crystal; space group; case; functional; remark; result
pristine Ru(0001); -; "reaction Ru(chd)(CO)3 → C9H7O3Ru* + H* (by C-H scission; Ru(chd)(CO)3 = tricarbonyl(1,3-cyclohexadiene)ruthenium), 1.01 nm² supercell, gas pressure 10 Pa"; transition-state theory on rev-vdW-DF2//r2SCAN+rVV10; "this method missed its lab check on sticking probabilities; a lower path may exist; assumes that the H is carried off; with estimated vibrations"; "log10 of the net rate per site in s⁻¹ at 150 °C, ignoring competing reactions -0.4; log10 of the net rate per site in s⁻¹ at 250 °C, ignoring competing reactions 2.1; log10 of the net rate per site in s⁻¹ at 350 °C, ignoring competing reactions 3.7; log10 of the net rate per site in s⁻¹ at 450 °C, ignoring competing reactions 4.0"
α-cristobalite SiO2(101) with 4.9 Q³ silanols/nm²; -; "Ta atom (in C10H29N4Ta; bonded to 4 N, and to O of the surface) of reacted Ta(NtBu)(NMe2)3 (turned into C10H29N4Ta (with H2 from the slab, on O)), surface coverage 0.61 nm⁻²"; PBEsol ΔSCF on r2SCAN+rVV10 geometries; "not checked against measurements; other products may be lower; less sure for a transition metal in a compound"; core-level Ta 4f7/2 binding-energy shift (relative to Ta bonded to 4 N in gaseous Ta(NtBu)(NMe2)3) 1.43 eV
cyclic CH(CH3)CH2CH2CH2CH2 adsorbed on the Rh(111) surface; -; -; optB88-vdW//rev-vdW-DF2; the same calculation in rev-vdW-DF2 missed its lab check; "binding energy to the surface (negative if bound) -0.88 eV; formation energy relative to CH4(g) and H2(g) 3.15 eV"
gas-phase reaction Co(acnac)3 → Co(acnac)2 + acnac; -; acnac: 4-methylamino-3-penten-2-onato; PBE0-D3(BJ); "not checked against measurements; the functionals disagree widely; a ground state's spin is unsure"; "reaction enthalpy for bond cleavage at 298 K 148.3 kJ/mol; entropy of reaction at 298 K and 1 bar 285 J/(mol K)"
the aqueous cleavage of the Si-O bond of Si(OH)3-OSi(OH)3 (a cluster model of SiO2) by H2O2 (keeping its O-O bond); -; 3 further explicit waters, etchant at 1 mol/L, associative path; ωB97M-V/SMD//B3LYP-D4; this method missed its lab check; "electronic energy of the reactant complex relative to the isolated reactants -59.8 kJ/mol; relative electronic energy of TS1 (Si–O formation and H transfer, separated reactants set to zero) 6.8 kJ/mol; electronic energy of the first intermediate (adduct) relative to the separated reactants -12.5 kJ/mol; ΔE(TS2, H transfer) relative to separated reactants 9.8 kJ/mol; electronic energy ΔE of intermediate 2 (adduct) referenced to the free reactants 5.7 kJ/mol; ΔE(TS3, Si–O cleavage) relative to isolated reactants 9.9 kJ/mol"
AlH2I* → AlH2* + I* step on the Al-terminated γ-TiAl(110) slab; -; -; optB88-vdW//rev-vdW-DF2; "the same calculation in rev-vdW-DF2 missed its lab check; a bond is so stretched that an adsorbate may be little more than its pieces"; forward barrier Ea,fwd, referenced to the adsorbed reactant 0.38 eV
bare Pt(111); -; one impact of a neutral 6.8 eV Xe atom, incident at 45° from the normal, on a line that passes 0.94 Å from Pt at the top and 1.90 Å from Pt at the top, slab at 0 K, depths below the host's highest atom, negative above it; r2SCAN molecular dynamics; one trajectory, not a mean; "nearest-neighbor distance of the projectile at t = 1.3 fs 4.46 Å; nearest-neighbor distance of the projectile at t = 24 fs 3.83 Å; nearest-neighbor distance of the projectile at t = 44.4 fs 3.29 Å; nearest-neighbor distance of the projectile at t = 64.8 fs 2.80 Å; nearest-neighbor distance of the projectile at t = 85.7 fs 2.42 Å; nearest-neighbor distance of the projectile at t = 103.9 fs 2.31 Å"
aluminum antimonide (AlSb); F-43m; shear displacement of 1/2[1-10] across the (111) slip plane, on the shuffle plane, 3% out-of-plane compression, constant-stress work term included; PBEsol on r2SCAN geometries; not checked against measurements; unstable SFE with out-of-plane relaxation only 789 mJ/m²
SiCl3F adsorbed on Si-terminated TaSi2(10-12); -; -; rev-vdW-DF2; this method missed its lab check; "binding energy to the surface (negative if bound) -0.40 eV; E_form using HF, SiH4, HCl and H2 gases as references -4.03 eV"
gas-phase dissociative electron attachment e⁻ + Ta(allyl)Cl4 → Ta(allyl)Cl3 + Cl⁻; -; -; PBE0-D3(BJ)//ωB97X-D3(BJ); not checked against measurements; thermodynamic energy threshold E_thr at 0 K -0.25 eV
Si(100)-2×1 with each dimer capped by one NH2 and one H and all NH2 aligned along one side of the row; -; etch step (*Si)2(*SiH)Si(NH2) + HF(g) → (*Si)2SiF(NH2) + *SiH2 (HF breaking the Si-Si dimer bond), 1.18 nm² slab model; r2SCAN+rVV10; its k-points omit Γ, so the gap may be too wide; "computed pre-reaction bandgap of the thin slab with surface states 1.52 eV; computed electronic band gap of the thin slab in the transition structure, with surface states included 1.60 eV; computed Eg of the thin slab with adsorbed products, surface states included 1.61 eV"
AlHI* dissociation to AlH* + I* on the Al3Sc(111) surface exposing both Al and Sc; -; -; RPBE//rev-vdW-DF2; this method puts whole depositions too far uphill; reaction energy at infinite separation of the adsorbed species 0.03 eV
Pca2₁ Hf0.5Zr0.5O2 with 6.25% Al on cation sites, compensated by vacancies on 1.56% of O sites; -; -2% biaxially strained (111) film, disorder represented by a single Hf15Zr15Al2O63 SQS, concerted polarization flip via Pbcm as the oxygens pass between cations from one side of their plane to the other; r2SCAN+rVV10; the polar phase is strongly distorted; "V/N_cation at the transition state 31.89 Å3; computed bandgap (at the transition state) 3.82 eV"
monoclinic hafnia; -; Ag_Hf, lowest formation energy configuration for each q; HSE06; not checked against measurements; "(−/2−) double acceptor level above the valence band 2.09 eV; pressure coefficient of the energy separation from the VBM up to the (-1/-2) level 22 meV/GPa; shift per unit pressure of the (-1/-2) trap depth measured from the conduction band edge, EC − ET -22 meV/GPa"
missing O atom near the interface of SiO2 with 4H-SiC(11-20); -; 0.0 Å into the amorphous SiO2 from interface 1, total charge 0, reaction: Si-Si + H2O → Si-OH + H-Si; HSE06 + transition-state theory with a kT/h prefactor; "one path at one site in one model; an end point may not be fully relaxed; may include a change elsewhere in the stack; not checked against measurements"; "zero-point-corrected log10 of the reverse reaction rate in s⁻¹ at 125 °C -5.5; zero-point-corrected log10 of the reverse reaction rate in s⁻¹ at 400 °C 2.3"
amorphous In-Ga oxide (In:Ga = 3:1); -; "O atom (bonded to 4 In; to 3 In without the defect; 2.56 Å from the defect) at an O vacancy holding two H (charge 0; as two H on metals; the missing O was bonded to 3 In; nearest metals In at 1.9 Å, In at 2.1 Å, In at 2.1 Å, In at 3.7 Å and In at 3.7 Å)"; r2SCAN; "such values missed their lab check; a learned potential made the glass"; "¹⁷O quadrupolar coupling constant C_Q -2.28 MHz; electric-field-gradient (EFG) asymmetry η 0.10"